Simulation summary

gas-phase dissociative ionization e⁻ + Si(OH)(OMe)2 → Si(OMe)2 + OH⁺ + 2 e⁻ by CCSD(T)//ωB97X-D3(BJ) (remark: not checked against measurements) => minimum energy thermochemically required for the reaction at 0 K 16.29 eV
beta-Si₃N₄, missing Si atom, most stable configuration of each charge state by r²SCAN (remark: the supercell may bias an open shell's anisotropy; not checked against measurements) => lowest diagonal component of the elastic dipole tensor in its principal axes, for charge state -1 and a Fermi level at the valence band edge (positive if it swells the crystal) -10.0 eV, middle principal elastic dipole moment at charge -1, Fermi level at VBM (sign convention: positive expands the crystal) 0.5 eV, P_max(q = -1, E_F = E_VBM), largest eigenvalue of the elastic dipole tensor (positive = expansion) 3.5 eV
ABC-type thermal ALD of Ir on Ir(211) (A = IrCp(CO)2, B = O₃, C = H₂), doses: 10 Pa for 2 s then 100 Pa for 10 s then 100 Pa for 10 s, with 5 s purges by a mean-field microkinetic model on optB88-vdW//rev-vdW-DF2 (worse than guessing on published processes) (remark: this model missed its lab check; every site acts as a step edge in the model; the precursor already loosens a ligand as it lands; the model has no sink for the precursor's carbon, so any that stays limits growth; no sign that the precursor is stable; near this end, the outcome rests on a by-product's vapour pressure, which is very unsure) => upper temperature limit of the ALD window (scanned from 50 to 400 °C) 400 °C
gaseous GeHF, name: fluorogermylene by ωB97M-V//ωB97X-D3(BJ) => cation energy change on optimisation from the neutral molecule's geometry -0.18 eV, negative-ion energy change on relaxing from the neutral's geometry -0.09 eV
wurtzite GaN with 20.8% B on the cation sublattice, stress-free, Ga₃₈B₁₀N₄₈ SQS supercell, one configuration, monodomain by r²SCAN (remark: not checked against measurements) => C11 416 GPa, C12 141 GPa, C13 98 GPa, C33 414 GPa, C44 110 GPa
B-doped wurtzite AlN with B on 16.7% of cation sites, confined to alternate (0001) planes, Al₄₀B₈N₄₈ supercell, cell shape and volume relaxed to zero stress by PBEsol (remark: the same calculation in r2SCAN+rVV10 missed its lab check) => electromechanical coupling coefficient k_t² 7.3 %
Cr(CO)6 adsorbed on bare α-Al2O3(0001), coverage 0.73 per nm², intact by rev-vdW-DF2//r2SCAN+rVV10 (remark: not checked against measurements) => electronic adsorption energy ΔE_ads, exothermic negative -0.99 eV
aqueous SiH₂(GeH₃)-GeH₃ + OH⁻ reaction (Si–Ge cleavage, SiGe cluster model), plus 3 explicit H2O, etchant conc. 1 M, proceeding associatively by r2SCAN-D4/SMD//B3LYP-D4 (remark: this method missed its lab check; the change with temperature is unreliable; ωB97M-V's barriers for Ge and SiGe are far above those from measured etch rates) => log10 of the Eyring rate constant per bond (s⁻¹) at 80 °C and 1 M etchant 3.7
amorphous InGaZnO4 of low density (4.75 g/cm³), O atom (bonded to 2 Ga and 1 Zn at 1.81 to 2.04 Å), defect-free, quenched sample 4 by HSE06 on r2SCAN geometries (remark: such values missed their lab check; a learned potential made the glass; the sign means little, as η is near 1) => C_Q(¹⁷O) -3.41 MHz
wurtzite Al0.67Sc0.33N with O on 6.25% of the anion sites and compensating vacancies on 2.08% of the cation sites, stress-free, one quasi-random Al31Sc16N45O3 cell by LDA (remark: the same calculation in r2SCAN+rVV10 missed its lab check) => ε_∞,⊥ 5.22, high-frequency relative permittivity ε_∞ along c 5.45
SiO₂/Si(001), Si atom (bonded to 1 F at 1.61 Å and 3 Si at 2.33 to 2.43 Å; bonded to the added F; 0.8 Å into the Si from the interface) at a Si dangling bond (backed by three Si) with added F (charge 0; at the interface) in a stack by r2SCAN ΔSCF on HSE06 geometries (remark: atoms' shifts narrowly missed their lab check; one small model of the interface; the frozen core made Si's shifts 12% too large in test molecules) => binding-energy shift of the Si 2p photoemission line from its mean position in the defect-free Si interior 1.10 eV
SiO₂ on fully relaxed (001) Si₀.₂₅Ge₀.₇₅, mean line of the regular Si atoms inside the Si0.25Ge0.75 in a stack by HSE06 ΔSCF (remark: one small model of the interface; the alloy is an ordered stand-in) => Si 2p core-level energy below the Si₀.₂₅Ge₀.₇₅ valence band maximum, with one-point calibration to experiment 99.74 eV
gaseous In(SiMe3), name: (trimethylsilyl)indium by ωB97M-V//ωB97X-D3(BJ) (remark: not checked against measurements) => adiabatic ionisation energy 6.32 eV
SiO₂(101) (α-cristobalite, single SiOH: 4.9 nm⁻²), N atom (in Cl3H3MoN2; bonded to 2 H and N; donating an H bond to O) of the adsorbed product of the step O-MoCl4* + N2H4 → O-MoCl3(NHNH2)* + HCl (earlier: MoCl5 binds at O-H and loses Cl as HCl), adsorbate coverage of 0.61 per nm² by r2SCAN ΔSCF on r2SCAN+rVV10 geometries (remark: its lab check passed, but had no case like this; the product may have lower forms) => BE(N 1s) relative to E_vac of the surface prior to adsorption (single-line experimental calibration) 405.88 eV
the Σ15 (5-12)[11-2] symmetric tilt grain boundary in CsCl-type RuAl by PBEsol (remark: not checked against measurements) => excess energy of the grain boundary per unit area 1.703 J/m²
indium gallium oxide (amorphous, 3 In per 1 Ga), O atom (neighbours Ga at 1.91 Å (which has 5 O), Ga at 1.93 Å (5 O), In at 2.13 Å (5 O); 3.03 Å from the defect) at an O vacancy (charge 0; the missing O was bonded to 1 In and 2 Ga; nearest metals Ga at 2.0 Å, In at 2.0 Å, Ga at 2.7 Å, Ga at 3.2 Å and In at 3.5 Å) by HSE06 on r2SCAN geometries (remark: such values missed their lab check; a learned potential made the glass) => C_Q(¹⁷O) 3.70 MHz, asymmetry parameter η of the electric field gradient tensor 0.59
isolated cobalt adatom at a B step on Co(0001) by r2SCAN+rVV10 => energy at the lower step edge relative to the terrace -0.645 eV
HfSiO₄ (space group I4₁/amd), P-on-Si substitution, μ_tot(q = -2) = 1 μB, μ_tot(q = -3) = 0 μB by DD-r2SCAN (remark: one charge is never the lowest (negative U); it has rearranged away from the named sites; one vibration describes it poorly; such barriers missed their lab check, and real ones can be far lower) => ΔE_b for electron capture, q = -2 (classical, from potential energy curves along the configuration coordinate) 0.07 eV, Marcus activation energy for electron capture by the defect in charge state -2 0.01 eV, hole capture barrier from Marcus theory (initial charge state -3) 2.24 eV
reaction Ru(C6H6)(chd)* → Ru(cyclo[CCHCHCHCHCH])(chd)* + H* on Ru(0001) precovered with 7.5 O per nm², 1.59 nm² cell, chd: 1,3-cyclohexadiene by harmonic transition-state theory on r2SCAN+rVV10//rev-vdW-DF2 (remark: the same calculation in rev-vdW-DF2 missed its lab check on clean surfaces' barriers; the barrier may be too high, as the path starts above the reactants' lowest state; any barrier to entering the layer is left out; may be too fast, as any rise to the separated fragments isn't counted) => log10 γ (reaction probability per gas-phase collision with the surface, no blocking by the layer, 300 °C) 0.0
free-standing (001) slab of polar orthorhombic (Pca21) Hf₀.₅Zr₀.₅O₂ with 12 cation layers, polarization along the c axis, alternating Hf/Zr layers, per 26 Å² surface cell: 2 adsorbed H₂O per side, 1 H⁺ moved from the positive to the negative side by r2SCAN+rVV10 (remark: not checked against measurements; sensitive to the arrangement of H; the k-mesh can miss a band edge) => IP of the P+ surface 6.01 eV, ionization energy of the negative polar surface 5.00 eV, electron affinity χ of the positively poled surface 1.98 eV, electron affinity χ of the negatively poled surface 0.96 eV, computed bandgap (counting any surface states) 4.0 eV
bare Cu(111), reaction [C2F3O2]* + Ru(tmm)(CO)3 → [C2F3O2]Ru(tmm)(CO)2* + CO (Ru(tmm)(CO)3 = tricarbonyl(trimethylenemethane)ruthenium) at a full inhibitor layer of CF3COOH (bound by CF3COOH → C2O2F3* + ½ H2; 6.1 per nm²), less one molecule per cell,, 1.48 nm² cell by optB88-vdW//r2SCAN+rVV10 (remark: not checked against measurements) => ΔE, separated reactants → adsorbed products 1.58 eV, reaction energy from the separated reactants to the separated products 1.62 eV
monoclinic HfO₂ (space group P2₁/c), Ag interstitial defect, charge +1, atom: Hf with 7 O at 2.07 to 2.24 Å and 1 Ag at 2.65 Å, 2.6 Å from the defect by r2SCAN ΔSCF (remark: such values missed their lab check, which had only other elements; the frozen core may make Hf's shifts 10 to 20% too large) => Hf 4f XPS chemical shift relative to the defect-free host 0.28 eV, Hf 4f BE shift due to initial-state effects, relative to the perfect lattice 0.39 eV, ΔE_B(Hf 4f) due to final-state effects (vs. the pristine host) -0.11 eV
pristine molybdenum (110) substrate, surface Mo atom (bonded to 10 Mo, and to Mo of the adsorbate; level with the adsorbate-free surface's top heavy atom) beside reacted MoF6 (split into F4Mo (on Mo) and 2 × F (on Mo)), adsorbate coverage of 0.89 per nm² by r2SCAN ΔSCF on r2SCAN+rVV10 geometries (remark: its lab check passed, but had no case like this; other products may be lower) => molybdenum 3d5/2 electron binding energy below the Fermi level after calibration against a single experimental peak 227.59 eV, Mo 3d5/2 BE shift from the substrate signal -0.31 eV, Mo 3d5/2 initial-state shift vs. the substrate line -0.32 eV, screening component of the substrate-referenced molybdenum 3d5/2 binding-energy shift 0.01 eV
first transition state in the aqueous cleavage of the Ge-H bond of Ge(GeH3)2(OH)-H (a cluster model of germanium) by OH⁻, 3 further explicit waters, etchant at 1 mol/L, associative path; at this point: Ge-O forms and H transfer by B3LYP-D4/C-PCM => distance between the central Ge and the leaving H 1.539 angstrom, magnitude of the unstable-mode frequency 865 cm^-1, forming Ge–O bond distance 2.713 angstrom, attack angle relative to the bond to the leaving group 77 °